DFT results

Compound	Space group	Theory	Remark	Relative energy vs. the C2/m polymorph [meV/atom]
Nb3Cr	P63/mmc	optB88-vdW	doubtful: it includes the strain energy of another functional's geometry	92.63